Calculated properties

## Mg-for-Cu substitution at the (112)[1-10] symmetric tilt grain boundary in the θ phase CuAl2, substituting on the most compressed Cu site, one solute atom per 0.83 nm²
r2SCAN results
remark: not checked against measurements
segregation energy from a substitutional site in bulk CuAl2 (negative if bound): 0.03 eV

## P substituting for Al at the coincidence interface of Al-terminated θ-CuAl2(001) with N-terminated WC-type TaN(0001), one solute atom per 1.08 nm², matched at 3:15 surface cells, rotated by 15°, TaN strained by 0.1% and -3.7%
r2SCAN results
remark: not checked against measurements; an idealized interface, with no sites tried inside the TaN
segregation energy from a substitutional site in bulk CuAl2 (negative if bound) (most stable site): -0.66 eV